Computed values

With HSE06, we obtain for Ag2TiF8 (P-3m1) a calculated band gap E_g of 2.7 eV.

With HSE06, we obtain for La2TiPd3Sn4 (P-4m2) a calculated band gap E_g of 0.0 eV.

With r²SCAN+U, we obtain for KUSiO5 (C2/c) a calculated band gap E_g of 2.6 eV.

With HSE06, we obtain for Ca2FeH6 (Fm-3m) a calculated band gap E_g of 3.9 eV.

Calculations on CrTi4S8 (R-3m) with r2SCAN yield a calculated band gap E_g of 0.0 eV.

With HSE06, we obtain for NdMnSbO (P4/nmm) (remark: 4f levels left out) a calculated band gap E_g of 1.1 eV.

Calculations on SrSn2 (Fd-3m) with HSE06 yield a calculated band gap E_g of 0.0 eV.

With GW (G₀W₀@r²SCAN), we obtain for NdZnPO (R-3m) (remark: 4f levels left out) a calculated band gap E_g of 2.2 eV.

With HSE06, we obtain for LaYb4O(BO3)3 (Cm) a calculated band gap E_g of 1.6 eV.

With HSE06, we obtain for Sr3Ga2Sn3 (Cmcm) a calculated band gap E_g of 0.0 eV.

With HSE06, we obtain for ZnMnCr4Se8 (F-43m) a calculated band gap E_g of 1.2 eV.

With HSE06, we obtain for C10H10CoN4O4 (P2_1/c) a calculated band gap E_g of 4.5 eV.

With HSE06, we obtain for CaNp2Cl8 (C2/m) a calculated band gap E_g of 3.5 eV.

Calculations on BaHo2CoO5 (Pnma) with r²SCAN+U (remark: 4f levels left out) yield a calculated band gap E_g of 2.9 eV.

With r2SCAN, we obtain for LaBeThN3 (P2_1/m) a calculated band gap E_g of 0.8 eV.

With r²SCAN+rVV10, we obtain for CdOsBr6 (C2/m) a calculated band gap E_g of 0.7 eV.

With HSE06, we obtain for IrSiSe (P21/c) a calculated band gap E_g of 1.6 eV.

With HSE06, we obtain for CoMnGaO4 (P4_122) a calculated band gap E_g of 3.3 eV.

With HSE06, we obtain for LiAgSr2Br6 (R3) a calculated band gap E_g of 4.5 eV.

With HSE06, we obtain for RbCl2F7 (P-1) a calculated band gap E_g of 4.8 eV.

With HSE06, we obtain for GaTe (C2/m) a calculated band gap E_g of 0.5 eV. When GaTe (layered, C2/m) is measured, the band gap is 1.8 eV (0 K).

Calculations on CaMgRuH6 (F-43m) with HSE06 yield a calculated band gap E_g of 4.2 eV.

With r²SCAN+rVV10, we obtain for Sn3Bi4 (P-43m) a calculated band gap E_g of 0.1 eV.

With r2SCAN, we obtain for V3Cr2Co (P4/mmm) a calculated band gap E_g of 0.0 eV.